Computed values

When the reaction O-H* + HfI4 → O-HfI3* + HI at a full inhibitor layer of bis(dimethylamino)dimethylsilane (bound by SiMe2(NMe2)2 + H* → SiC4H12N* + C2H7N; 1.7 per nm²) on amorphous HfO2 with 6.7×10¹⁴ OH/cm² (A = 1.19 nm², P = 10 Pa) is calculated with transition-state theory on optB88-vdW//r2SCAN+rVV10 (remark: not checked against measurements; includes a rearrangement of the surface; one patch of a glass that a learned potential made; other bonds change too; with estimated vibrations), the E_a,des of the gaseous product at 250 °C (Arrhenius) is 0.44 eV and the log10 of the first-order rate constant for desorption of the gaseous product in s⁻¹ at 250 °C is 11.2.